- Ca2Ni5Cu12 in R-3m, rhombohedral: DFT (r2SCAN) modulus of rigidity 61 GPa, modulus of elasticity 158 GPa